First-principles data

* YSi in Cmcm, randomly distributed Y vacancies, 6.2 defects per 100 lattice sites, i.e. 12% of the Y sublattice, static lattice, directionally averaged: r2SCAN + Kubo-Greenwood on PBEsol geometries (remark: not checked against measurements) residual electrical resistivity 164 uOhm cm, concentration-normalised residual resistivity of the defects 26 μΩ cm per % of sites
* hydroxylated monoclinic ZrO2(-111), with 4.5 bridging OH per nm², reaction O-[C4H12NSi]* + Zr(NMe2)4 → O-Zr(NMe2)3* + [C4H12NSi]NMe2* (Zr(NMe2)4 = tetrakis(dimethylamido)zirconium) at a full inhibitor layer of bis(dimethylamino)dimethylsilane (bound by SiMe2(NMe2)2 + H* → SiC4H12N* + C2H7N; 2.3 per nm²), less one molecule per cell,, 1.33 nm² cell, gas at 10 Pa: transition-state theory on r2SCAN+rVV10 (remark: not checked against measurements; an unconfirmed saddle; with estimated vibrations) log10 of the prefactor of the reaction from the adsorbed state in s⁻¹ at 250 °C 13.1, log10 of the rate constant from the adsorbed state in s⁻¹ at 250 °C -25.7
* amorphous InGaZnO4, O atom (bonded to 1 In, 1 Ga and 1 Zn; to 1 In, 1 Ga and 2 Zn without the defect; 2.60 Å from the defect) at an O vacancy holding two H (charge +2; as one H on metal and a hydroxyl; the missing O was bonded to 1 In, 1 Ga and 1 Zn; nearest metals Zn at 1.9 Å, Ga at 2.0 Å, In at 2.5 Å, Ga at 2.7 Å and Ga at 3.1 Å): r2SCAN meta-GGA (remark: not checked against measurements; a learned potential made the glass; without the cell's charged background, about 0.2 eV higher per unit of positive charge; with the core hole its sign may differ) O 1s binding energy shift in the initial-state approximation, relative to the O mean in the pristine film 0.44 eV, initial-state O 1s core-level binding energy shift relative to the same atom in the defect-free structure -0.30 eV
* RhAl in Pm-3m, freestanding 0.63 nm (110) film, slab of 3 atomic layers, ordered N adlayer (8 atoms/nm²) on the top surface, 300 K, transport along [001], projected onto atomic spheres: r2SCAN meta-GGA (remark: magnetic here, unlike the bulk, perhaps spuriously; functionals differ widely on its moments; the adsorbed layer is unstable against desorbing as molecules) relative contribution of adsorbed nitrogen to the ballistic conductance 9.9 %, layer-resolved ballistic conductance fraction (layer 1 from the top, mixed Al–Rh plane) 34.1 %, layer-resolved ballistic conductance fraction (layer 2 from the top, mixed Al–Rh plane) 25.8 %, layer-resolved ballistic conductance fraction (layer 3 from the top, mixed Al–Rh plane) 30.2 %
* a 4-layer stack of WS2 in AbA CaC AbA BaB stacking, sites lettered from the bottom, anions in capitals: r2SCAN+rVV10 (remark: not checked against measurements) Ev(Γ) vs. top-surface vacuum level -5.370 eV, layer 1 contribution to the VBM (layers counted from the bottom) 10 %, layer 2 contribution to the VBM (layers counted from the bottom) 36 %, layer 3 contribution to the VBM (layers counted from the bottom) 43 %, layer 4 contribution to the VBM (layers counted from the bottom) 12 %, conduction band minimum at 0.53 of the way along Γ–K relative to the top vacuum level -4.070 eV
* hydroxylated monoclinic HfO2(-111), with 2.3 terminal OH and 2.3 bridging OH per nm², P atom (bonded to 3 H, and to Hf of the surface) of intact adsorbed PH3, coverage 0.76 per nm²: HSE06 ΔSCF on r2SCAN+rVV10 geometries (remark: its lab check passed, but had no case like this) BE(P 2p3/2) relative to E_vac of the surface prior to adsorption (single-line experimental calibration) 136.43 eV
* thermal ALD of RhSi on Si-terminated MnP-type RhSi(011) (b < a < c) using RhCl3 followed by Si3H8, doses: 10 Pa for 2 s then 100 Pa for 10 s, with 5 s purges: a mean-field microkinetic model on optB88-vdW//rev-vdW-DF2 (worse than guessing on published processes) (remark: this model missed its lab check; growth from the precursor alone may be false; some by-products' volatility is assumed; saturation is unsure, as dense layers rebuild the surface; a dose's limit may be the assumed depth at some temperatures) T_min of the ALD window (scan range 50–400 °C) 100 °C, upper edge of the ALD window within the scanned range of 50 to 400 °C 175 °C
* non-crystalline SiO2 with 4.1 surface OH groups per square nanometer, reaction O-H* + MoCl5 → O-MoCl4* + HCl at a full inhibitor layer of (tert-butyl)(dimethylamino)dimethylsilane (bound by SiMe2(tBu)(NMe2) + H* → SiC6H15* + C2H7N; 2.1 per nm²), less one molecule per cell,, 10 Pa gas pressure, 1.45 nm² cell: transition-state theory on HSE06-D3(BJ)//r2SCAN+rVV10 (remark: not checked against measurements; one patch of a glass that a learned potential made; the slab has a lower form; with estimated vibrations) Arrhenius activation energy for reaction from the adsorbed state (400 °C) 0.94 eV, log10 of the rate constant from the adsorbed state in s⁻¹ at 400 °C 6.2, log10(k_rev/s⁻¹) at 400 °C 6.8, Ea,des of the gaseous product at 400 °C (Arrhenius) 0.35 eV, log10 k_des (k_des in s⁻¹) for the gaseous product at 400 °C 11.7, log10 of the fraction of impinging molecules that react at 400 °C -5.1